Crystal, Space group, System, Functional, Result
Sn2W2S7Se, P3m1, -, DFT (LDA), electronic density of states near the Fermi level (within about 0.4 eV) 0.190 states/eV per atom
3R-NbSe2, R3m, -4.5% biaxial strain in the (0001) plane, AM05, electronic density of states near the Fermi level (within about 0.2 eV) 0.843 states/eV per atom; ⟨vF⟩ 2.535 10⁵ m/s
Ge8SSe3Te4, Pm, [010] axis strained uniaxially by +2.4%, GLLB-SC, computed smallest direct gap 0.808 eV
Mn2InB2, Cmmm, +3.6% shear strain between [001] and [100], DFT-PBEsol, avg. NN distance rNN 2.048 Å; min. In–1NN distance 2.619 Å; longest In bond length in the first coordination shell 2.879 Å